## LaScNi4Ga2 intermetallic (P-6m2)
r2SCAN meta-GGA results
intraband plasma frequency: 4.18 eV
root-mean-square Fermi velocity: 4.58 ×10⁵ m/s
bulk resistivity × electron mean free path: 13.8 ×10⁻¹⁶ Ω m²
plasma frequency along the direction where it is lowest: 2.77 eV
ωp,max: 4.73 eV
ρλ along the most favorable axis: 11.0 ×10⁻¹⁶ Ω m²

## Ba6Pt2PI3 (C2/m)
r2SCAN+rVV10 results
intraband plasma frequency: 1.21 eV
root-mean-square Fermi velocity: 1.87 ×10⁵ m/s
bulk resistivity × electron mean free path: 66.2 ×10⁻¹⁶ Ω m²
plasma frequency along the direction where it is lowest: 1.01 eV
ωp,max: 1.43 eV
ρλ along the most favorable axis: 48.4 ×10⁻¹⁶ Ω m²

## TiNi15Zn4 (P4/mmm)
r2SCAN meta-GGA results
intraband plasma frequency: 3.65 eV
root-mean-square Fermi velocity: 3.05 ×10⁵ m/s
bulk resistivity × electron mean free path: 13.4 ×10⁻¹⁶ Ω m²
plasma frequency along the direction where it is lowest: 2.49 eV
ωp,max: 4.11 eV
ρλ along the most favorable axis: 10.4 ×10⁻¹⁶ Ω m²

## CeCu6O8Br (Fm-3m)
r2SCAN meta-GGA results
intraband plasma frequency: 0.79 eV
root-mean-square Fermi velocity: 1.85 ×10⁵ m/s
bulk resistivity × electron mean free path: 163 ×10⁻¹⁶ Ω m²
transport spin polarization Pt: 100 %

## Cu2Au3Al2 intermetallic (C2/m)
r2SCAN meta-GGA results
intraband plasma frequency: 6.77 eV
root-mean-square Fermi velocity: 10.0 ×10⁵ m/s
bulk resistivity × electron mean free path: 11.5 ×10⁻¹⁶ Ω m²
plasma frequency along the direction where it is lowest: 6.45 eV
ωp,max: 6.98 eV
ρλ along the most favorable axis: 10.5 ×10⁻¹⁶ Ω m²

## LaPd3Sn2 (C2/m)
r2SCAN meta-GGA results
intraband plasma frequency: 2.80 eV
root-mean-square Fermi velocity: 3.69 ×10⁵ m/s
bulk resistivity × electron mean free path: 25.2 ×10⁻¹⁶ Ω m²
plasma frequency along the direction where it is lowest: 2.40 eV
ωp,max: 3.26 eV
ρλ along the most favorable axis: 19.3 ×10⁻¹⁶ Ω m²

## cerium protactinium uranium nitride Ce4Pa3UN8 (R-3m)
r2SCAN meta-GGA results
intraband plasma frequency: 2.40 eV
root-mean-square Fermi velocity: 2.42 ×10⁵ m/s
bulk resistivity × electron mean free path: 22.9 ×10⁻¹⁶ Ω m²
plasma frequency along the direction where it is lowest: 2.34 eV
ωp,max: 2.51 eV
ρλ along the most favorable axis: 21.2 ×10⁻¹⁶ Ω m²

## Ca3Au4Zn2In2 (P-3m1)
r2SCAN meta-GGA results
intraband plasma frequency: 4.78 eV
root-mean-square Fermi velocity: 7.00 ×10⁵ m/s
bulk resistivity × electron mean free path: 16.3 ×10⁻¹⁶ Ω m²
plasma frequency along the direction where it is lowest: 3.35 eV
ωp,max: 5.35 eV
ρλ along the most favorable axis: 13.0 ×10⁻¹⁶ Ω m²

## LaRu2AsN (Cmcm)
r2SCAN meta-GGA results
intraband plasma frequency: 3.36 eV
root-mean-square Fermi velocity: 3.87 ×10⁵ m/s
bulk resistivity × electron mean free path: 17.8 ×10⁻¹⁶ Ω m²
plasma frequency along the direction where it is lowest: 2.75 eV
ωp,max: 3.93 eV
ρλ along the most favorable axis: 13.7 ×10⁻¹⁶ Ω m²

## V6W5Mn (Immm)
r2SCAN meta-GGA results
intraband plasma frequency: 5.01 eV
root-mean-square Fermi velocity: 4.89 ×10⁵ m/s
bulk resistivity × electron mean free path: 10.3 ×10⁻¹⁶ Ω m²
plasma frequency along the direction where it is lowest: 3.42 eV
ωp,max: 5.99 eV
ρλ along the most favorable axis: 7.64 ×10⁻¹⁶ Ω m²

## terbium bismuth oxide Tb2BiO2 (I4/mmm)
r2SCAN meta-GGA results
intraband plasma frequency: 4.75 eV
root-mean-square Fermi velocity: 12.2 ×10⁵ m/s
bulk resistivity × electron mean free path: 26.5 ×10⁻¹⁶ Ω m²
plasma frequency along the direction where it is lowest: 0.28 eV
ωp,max: 5.82 eV
ρλ along the most favorable axis: 17.7 ×10⁻¹⁶ Ω m²

## Sc6CN2 (C2/m)
r2SCAN meta-GGA results
intraband plasma frequency: 2.84 eV
root-mean-square Fermi velocity: 3.12 ×10⁵ m/s
bulk resistivity × electron mean free path: 19.6 ×10⁻¹⁶ Ω m²
plasma frequency along the direction where it is lowest: 1.44 eV
ωp,max: 3.67 eV
ρλ along the most favorable axis: 11.8 ×10⁻¹⁶ Ω m²

## Sr2IrPdAl4 (Amm2)
r2SCAN meta-GGA results
intraband plasma frequency: 3.87 eV
root-mean-square Fermi velocity: 5.29 ×10⁵ m/s
bulk resistivity × electron mean free path: 18.6 ×10⁻¹⁶ Ω m²
plasma frequency along the direction where it is lowest: 2.90 eV
ωp,max: 4.60 eV
ρλ along the most favorable axis: 14.0 ×10⁻¹⁶ Ω m²

## VRuRhGa intermetallic (P4mm)
r2SCAN meta-GGA results
intraband plasma frequency: 3.27 eV
root-mean-square Fermi velocity: 2.99 ×10⁵ m/s
bulk resistivity × electron mean free path: 15.9 ×10⁻¹⁶ Ω m²
plasma frequency along the direction where it is lowest: 1.82 eV
ωp,max: 3.79 eV
ρλ along the most favorable axis: 11.7 ×10⁻¹⁶ Ω m²

## strontium palladium phosphide SrPd2P4 (Fddd)
r2SCAN meta-GGA results
intraband plasma frequency: 3.23 eV
root-mean-square Fermi velocity: 4.54 ×10⁵ m/s
bulk resistivity × electron mean free path: 22.8 ×10⁻¹⁶ Ω m²
plasma frequency along the direction where it is lowest: 2.80 eV
ωp,max: 3.56 eV
ρλ along the most favorable axis: 18.2 ×10⁻¹⁶ Ω m²

## V (vanadium metal) (Pmma)
r2SCAN meta-GGA results
intraband plasma frequency: 6.43 eV
root-mean-square Fermi velocity: 4.21 ×10⁵ m/s
bulk resistivity × electron mean free path: 5.33 ×10⁻¹⁶ Ω m²
plasma frequency along the direction where it is lowest: 5.38 eV
ωp,max: 7.03 eV
ρλ along the most favorable axis: 4.66 ×10⁻¹⁶ Ω m²
experiment: V (Im-3m): plasma energy = 5.29 eV (from infrared Drude fit, optical)

## AlTa4Se8 (F-43m)
r2SCAN meta-GGA results
intraband plasma frequency: 1.28 eV
root-mean-square Fermi velocity: 1.52 ×10⁵ m/s
bulk resistivity × electron mean free path: 48.1 ×10⁻¹⁶ Ω m²

## Pd3Be (Cmcm)
r2SCAN meta-GGA results
intraband plasma frequency: 5.38 eV
root-mean-square Fermi velocity: 6.94 ×10⁵ m/s
bulk resistivity × electron mean free path: 12.1 ×10⁻¹⁶ Ω m²
plasma frequency along the direction where it is lowest: 4.64 eV
ωp,max: 6.25 eV
ρλ along the most favorable axis: 9.42 ×10⁻¹⁶ Ω m²

## ZrNiAl2 intermetallic (R-3m)
r2SCAN meta-GGA results
intraband plasma frequency: 3.18 eV
root-mean-square Fermi velocity: 3.63 ×10⁵ m/s
bulk resistivity × electron mean free path: 19.6 ×10⁻¹⁶ Ω m²
plasma frequency along the direction where it is lowest: 3.11 eV
ωp,max: 3.31 eV
ρλ along the most favorable axis: 18.0 ×10⁻¹⁶ Ω m²

## Mg4NiIrIn2 intermetallic (P-6m2)
r2SCAN meta-GGA results
intraband plasma frequency: 5.24 eV
root-mean-square Fermi velocity: 6.10 ×10⁵ m/s
bulk resistivity × electron mean free path: 11.8 ×10⁻¹⁶ Ω m²
plasma frequency along the direction where it is lowest: 3.99 eV
ωp,max: 5.76 eV
ρλ along the most favorable axis: 10.1 ×10⁻¹⁶ Ω m²

## Sc4IrAu3 (P4/mmm)
r2SCAN meta-GGA results
intraband plasma frequency: 5.56 eV
root-mean-square Fermi velocity: 5.83 ×10⁵ m/s
bulk resistivity × electron mean free path: 9.86 ×10⁻¹⁶ Ω m²
plasma frequency along the direction where it is lowest: 5.47 eV
ωp,max: 5.61 eV
ρλ along the most favorable axis: 9.43 ×10⁻¹⁶ Ω m²

## NiRh4Al3 (P4/mmm)
r2SCAN meta-GGA results
intraband plasma frequency: 3.90 eV
root-mean-square Fermi velocity: 5.85 ×10⁵ m/s
bulk resistivity × electron mean free path: 21.7 ×10⁻¹⁶ Ω m²
plasma frequency along the direction where it is lowest: 3.46 eV
ωp,max: 4.11 eV
ρλ along the most favorable axis: 18.3 ×10⁻¹⁶ Ω m²

## MgPd4Au intermetallic (Cmmm)
r2SCAN meta-GGA results
intraband plasma frequency: 5.08 eV
root-mean-square Fermi velocity: 5.21 ×10⁵ m/s
bulk resistivity × electron mean free path: 11.4 ×10⁻¹⁶ Ω m²
plasma frequency along the direction where it is lowest: 4.90 eV
ωp,max: 5.22 eV
ρλ along the most favorable axis: 10.3 ×10⁻¹⁶ Ω m²

## Fe6RhPd intermetallic (Cmmm)
r2SCAN meta-GGA results
intraband plasma frequency: 5.25 eV
root-mean-square Fermi velocity: 4.73 ×10⁵ m/s
bulk resistivity × electron mean free path: 12.6 ×10⁻¹⁶ Ω m²
plasma frequency along the direction where it is lowest: 5.18 eV
ωp,max: 5.29 eV
ρλ along the most favorable axis: 10.9 ×10⁻¹⁶ Ω m²

## ErAu2 intermetallic (I4/mmm)
r2SCAN meta-GGA results
intraband plasma frequency: 5.18 eV
root-mean-square Fermi velocity: 8.04 ×10⁵ m/s
bulk resistivity × electron mean free path: 15.5 ×10⁻¹⁶ Ω m²
plasma frequency along the direction where it is lowest: 5.10 eV
ωp,max: 5.35 eV
ρλ along the most favorable axis: 13.7 ×10⁻¹⁶ Ω m²

## yttrium copper germanide Y2CuGe (Amm2)
r2SCAN meta-GGA results
intraband plasma frequency: 2.45 eV
root-mean-square Fermi velocity: 3.33 ×10⁵ m/s
bulk resistivity × electron mean free path: 28.6 ×10⁻¹⁶ Ω m²
plasma frequency along the direction where it is lowest: 1.72 eV
ωp,max: 3.43 eV
ρλ along the most favorable axis: 15.5 ×10⁻¹⁶ Ω m²

## rhodium titanium ruthenium selenide RhTiRuSe4 (Cm)
r2SCAN meta-GGA results
intraband plasma frequency: 2.00 eV
root-mean-square Fermi velocity: 2.29 ×10⁵ m/s
bulk resistivity × electron mean free path: 30.4 ×10⁻¹⁶ Ω m²
plasma frequency along the direction where it is lowest: 1.95 eV
ωp,max: 2.04 eV
ρλ along the most favorable axis: 27.3 ×10⁻¹⁶ Ω m²

## La5Cu2Au3Al15 (I4mm)
r2SCAN meta-GGA results
intraband plasma frequency: 3.92 eV
root-mean-square Fermi velocity: 6.96 ×10⁵ m/s
bulk resistivity × electron mean free path: 23.8 ×10⁻¹⁶ Ω m²
plasma frequency along the direction where it is lowest: 3.36 eV
ωp,max: 4.17 eV
ρλ along the most favorable axis: 21.1 ×10⁻¹⁶ Ω m²

## Ba6Pt3Ag intermetallic (P21/m)
r2SCAN meta-GGA results
intraband plasma frequency: 1.62 eV
root-mean-square Fermi velocity: 2.41 ×10⁵ m/s
bulk resistivity × electron mean free path: 48.8 ×10⁻¹⁶ Ω m²
plasma frequency along the direction where it is lowest: 1.34 eV
ωp,max: 1.86 eV
ρλ along the most favorable axis: 39.9 ×10⁻¹⁶ Ω m²

## NiPdPtZn (I-4m2)
r2SCAN meta-GGA results
intraband plasma frequency: 5.55 eV
root-mean-square Fermi velocity: 4.75 ×10⁵ m/s
bulk resistivity × electron mean free path: 11.2 ×10⁻¹⁶ Ω m²
plasma frequency along the direction where it is lowest: 5.25 eV
ωp,max: 6.10 eV
ρλ along the most favorable axis: 11.1 ×10⁻¹⁶ Ω m²

## thallium rhodium bromide Tl2RhBr6 (Fm-3m)
r2SCAN+rVV10 results
intraband plasma frequency: 1.30 eV
root-mean-square Fermi velocity: 1.57 ×10⁵ m/s
bulk resistivity × electron mean free path: 48.1 ×10⁻¹⁶ Ω m²
transport spin polarization Pt: -100 %

## La2V2N3 (C2/m)
r2SCAN meta-GGA results
intraband plasma frequency: 2.29 eV
root-mean-square Fermi velocity: 2.43 ×10⁵ m/s
bulk resistivity × electron mean free path: 24.6 ×10⁻¹⁶ Ω m²
plasma frequency along the direction where it is lowest: 1.85 eV
ωp,max: 2.55 eV
ρλ along the most favorable axis: 21.1 ×10⁻¹⁶ Ω m²